DFT results

YZr2Sn (Cmcm) / r²SCAN+rVV10 / calculated band gap: 0.00 eV
Ba4In2Te2Se5 (P4/mbm), K on Ba's site / r²SCAN+rVV10, against HSE06's band edges / defect's acceptor level, above the valence-band top: 0.47 eV / defect's deepest level, from the nearer band edge: 0.47 eV